Calculations on the (110) surface of SrZrO3 (space group C2/c) (11.1 Å film) with DFT-PBEsol yield a CBM depth below vacuum of 2.32 eV.
Calculations on a (11-20)-oriented Al2NiTi surface (space group P3m1) (8.4 Å film) with hybrid DFT (HSE06) (remark: doubtful: it includes the strain energy of another functional's geometry) yield a surface energy γ of 1.54 J/m2.
With DFT-PBEsol, we obtain for Cd3HgBeSTe4 (space group Pm) an energy of mixing ΔE_mix (reference states: Cd4BeSTe4 and Hg4BeSTe4, both in space group R3m) of -1.669 meV per atom.
Calculations on Ni5VAs (space group P4/mmm) with hybrid DFT (HSE06) yield a density of electronic states g(E) within roughly 0.4 eV on either side of the Fermi level of 0.298 states/eV per atom, a spin polarization P close to the Fermi level of 43.48 % and a largest local spin magnetic moment μ_spin of 1.584 Bohr magnetons.